Y4Zr3Nb4C8 in C2/m by DFT-r2SCAN -> cell volume per atom 16.3 Å3/atom
Pd₈Ti in I4/mmm by DFT-r2SCAN -> cell volume per atom 14.8 Å3/atom
AgGe₂Li₃O₈Zn₂ in P4̄ by DFT-r2SCAN -> cell volume per atom 11.6 Å3/atom
In₂S₆Ta₃ in R32 by r2SCAN+rVV10 -> cell volume per atom 21.5 Å3/atom